First-principles data

Task: estimate the r²SCAN+rVV10 result for tetragonal WCo2Ni in P4/mmm (remark: doubtful: it includes the strain energy of another functional's geometry).
Answer: formation energy 0.12 eV per atom

Q: What does WC give for TlInCuCl2Br2 in Cmmm?
A: The formation energy is -0.81 eV per atom.

Q: What does HSE give for tetragonal Mg3PtAg2 in P4/mmm (remark: doubtful: it includes the strain energy of another functional's geometry)?
A: The formation energy is -0.48 eV per atom.

Task: estimate the r²SCAN result for trigonal ScInPbCl6 in P312.
Answer: formation energy -1.74 eV per atom

Task: estimate the r²SCAN result for orthorhombic Ti2CrCoPt2Al2 in Pmmm (remark: doubtful: it includes the strain energy of another functional's geometry).
Answer: formation energy -0.70 eV per atom

Task: estimate the MACE-MPA-0 (machine-learned potential) result for tetragonal SrHg4Ge3 in P4/mmm.
Answer: formation energy -0.08 eV per atom

Task: estimate the rMS-RPBEl result for tetragonal Na2FeH4 in I4/mmm (remark: doubtful: the cell isn't fully relaxed).
Answer: formation energy -0.06 eV per atom

Q: What does r²SCAN give for tetragonal Nb5Cr4 in I4/mmm?
A: The formation energy is 0.20 eV per atom.